Calculated properties

GdNb4Se8 (#194) by DFT-r2SCAN -> cell volume per atom 23.6 Å³ per atom
Ta15C14 (#71) by DFT-r2SCAN -> cell volume per atom 11.4 Å³ per atom